Simulation summary

| Crystal | Space group | Method | Result | experiment |
|---|---|---|---|---|
| Co2P | Fm-3m | r2SCAN | energy above competing phases -96 meV/atom; states at Fermi level 0.44 per eV per atom | - |
| SrHfSeS2 | Pnma | r2SCAN+rVV10 | mean mass of the heavier carrier 0.51 mₑ | - |
| Bi2Mn2Te5 | P-3m1 | r2SCAN+rVV10 | hole mass in the heaviest direction 0.71 mₑ; holes' distance to the next band at their edge 0.31 eV; electrons' least distance to the next band, among the states near their edge 0.27 eV; holes' least distance to the next band, among the states near their edge 0.20 eV | - |
| SnGeTe2 | R3m | r2SCAN+rVV10 | static permittivity 29.7 | - |
| Zn2PoO3Cl2 | P2_1/m | r2SCAN | electronic permittivity 4.11 | - |
| NaBeP | P4/nmm | r2SCAN+rVV10 | volume 15.5 Å³ per atom | - |
| CaCuP | P63/mmc | HSE06 | calculated least direct gap 1.35 eV | - |
| zinc-blende mercuric selenide | - | r2SCAN+rVV10 | density 8.00 g/cm³; energy above competing phases 24 meV/atom; states at Fermi level 0.01 per eV per atom | density = 8.25 g/cm³ (sphalerite) |